Computed values

HSE06 ΔSCF on r2SCAN geometries run on amorphous In-Ga mixed oxide with a molar In-to-Ga ratio of 1:2, In atom (with a share of the trapped electrons; neighbours O at 2.09, 2.22, 2.28 and 2.32 Å; nearest metal In at 2.69 Å; 5.01 Å from the defect) at interstitial H (charge -1; as a hydroxyl; nearest metals Ga at 2.4 Å, Ga at 2.6 Å, In at 2.7 Å, Ga at 2.9 Å and In at 2.9 Å) (remark: not checked against measurements; a learned potential made the glass; metals trap two of the electrons, and in HSE06 such forms are almost never as stable as charge +1; includes a lasting rearrangement of the glass; without the cell's charged background, about 0.2 eV higher per unit of positive charge) finished: In 3d core-level binding energy shift relative to the In average in the defect-free film = -0.35 eV
LAK ΔSCF on r2SCAN geometries run on amorphous In-Ga mixed oxide with a molar In-to-Ga ratio of 3:1, In atom (with a share of the trapped electrons; neighbours O at 2.14, 2.16, 2.33 and 2.48 Å; nearest metal In at 2.90 Å; 4.56 Å from the defect) at interstitial H (charge -1; as a hydroxyl; nearest metals Ga at 2.4 Å, In at 2.4 Å, In at 2.5 Å, In at 2.7 Å and In at 3.5 Å) (remark: not checked against measurements; a learned potential made the glass; metals trap two of the electrons, and in HSE06 such forms are almost never as stable as charge +1; includes a lasting rearrangement of the glass; without the cell's charged background, about 0.2 eV higher per unit of positive charge) finished: In 3d core-level binding energy shift relative to the In average in the defect-free film = -0.12 eV